{"compound": "a 4-atom Mg cluster on β-Si3N4(10-10) with 4.5 NH2 and 4.5 NH per nm²", "system": "lowest form found, unreacted with the surface", "method": "HSE06+D3(BJ)//r²SCAN+rVV10", "remark": "the same calculation in r2SCAN+rVV10 missed its lab check", "−E_form per atom of the adsorbed cluster, relative to isolated adatoms (positive = stable) [eV]": 0.35, "E_b = (E_slab + n E_atom − E_cluster/slab)/n [eV]": 0.86, "fragmentation energy, N → 2 + 2 atoms, both fragments adsorbed [eV]": 0.99}
{"compound": "tantalum cluster (n = 3) on a monolayer MoTe2 support", "system": "lowest form found, unreacted with the surface", "method": "rev-vdW-DF2", "remark": "the same calculation in r2SCAN+rVV10 missed its lab check; rests on an intact structure that is metastable against reacting with the surface", "−E_form per atom of the adsorbed cluster, relative to isolated adatoms (positive = stable) [eV]": 2.36, "energy to remove one atom from the cluster as an isolated adatom [eV]": 4.16, "energy per atom relative to the bulk metal [eV]": 3.67, "E_b = (E_slab + n E_atom − E_cluster/slab)/n [eV]": 4.59}